Computed values

r2SCAN meta-GGA predicts that ilmenite-type CaPbO3 [R-3] has a volume of 14.5 Å³/atom. HSE06 hybrid DFT gives HgF$_2$ [No. 62] a calculated least direct gap of 2.66 eV. PBEsol, quasi-harmonic to first order gives Zr$_5$SiBi$_3$ [No. 193] a mean linear thermal expansion at 300 K by PBEsol of 10.3 10⁻⁶/K, a mean linear thermal expansion from 300 to 1000 K by PBEsol of 10.8 10⁻⁶/K, a mean Grüneisen parameter at 300 K by PBEsol of 1.85 and a thermal pressure coefficient at 300 K by PBEsol of 3.42 MPa/K. r2SCAN+rVV10 gives Mn2Ga2S5 [P-3m1] a density-of-states mass of the electrons of 0.28 mₑ, an electron mass in the lightest direction of 0.22 mₑ, an electron mass in the heaviest direction of 0.52 mₑ, an electrons' distance to the next band at their edge of 0.32 eV, a density-of-states mass of the holes of 1.78 mₑ and a hole mass in the lightest direction of 0.69 mₑ. r2SCAN meta-GGA gives BaAu$_2$As$_2$ [No. 139] an energy of formation of -0.57 eV/atom. r2SCAN, of the electrons alone, at long wavelengths predicts that TlSbS$_2$ [No. 15] has a birefringence of 0.655 and a refractive index of 3.027. r2SCAN meta-GGA predicts that Be$_7$NbO$_9$F [No. 3] has a density of 3.65 g/cm³ and a cohesive energy of 6.28 eV/atom. r2SCAN meta-GGA predicts that α-GeTe [R3m] has a calculated Kane energy of the transition across the least direct gap of 4.49 eV. r2SCAN meta-GGA predicts that Lu3GaO6 [R-3] has an energy of formation of -3.40 eV/atom. r2SCAN meta-GGA gives K3Au2(CN)2 [C2/m] a volume of 24.9 Å³/atom. r2SCAN+rVV10, from the Fermi surface predicts that KAg$_5$Se [No. 63] has a mean plasma frequency of 3.77 eV. an optimally tuned hybrid (PBE-based) gives CsGe$_2$Br$_5$ [No. 8] a tuned share of exact exchange at short range of 42.2 % and a spread of the Wannier function that it's tuned on of 1.82 Å². Boltzmann equation in r2SCAN+D4 predicts that LuBiTe$_3$ [No. 160] has a mean lattice thermal conductivity at 300 K by the Boltzmann equation in r2SCAN of 2.11 W/(m K). r2SCAN, of the electrons alone, at long wavelengths predicts that Na$_2$SnS$_3$ [No. 15] has a refractive index of 2.298 and a birefringence of 0.283. r2SCAN meta-GGA predicts that Y$_2$Pb$_2$Sn [No. 123] has a net moment of 0.00 μB/atom. HSE06 hybrid DFT predicts that LiNb(BO$_3$)$_2$ [No. 148] has a calculated least direct gap of 4.93 eV. HSE06 hybrid DFT predicts that M-fergusonite LuNbO$_4$ has an energy of formation of -3.25 eV/atom. DFT (PBEsol) predicts that NiCuSn2 [P63/mmc] has a phonon-limited resistivity at 300 K of 8.2 μΩ cm. r2SCAN+rVV10 predicts that Na3LuF6 [Cm] has a static permittivity of 7.4. HSE06 hybrid DFT predicts that LiHF$_2$ [No. 58] has a calculated least direct gap of 11.06 eV. r2SCAN meta-GGA predicts that LaReH$_9$ [No. 187] has a net moment of 0.07 μB/atom. r2SCAN meta-GGA gives CuBe$_2$GaSe$_4$ [No. 82] an energy of formation of -0.74 eV/atom. r2SCAN meta-GGA gives Ni4H5 [R-3m] an energy of formation of 0.02 eV/atom. r2SCAN meta-GGA gives LaCoSi [No. 129] a volume of 20.2 Å³/atom.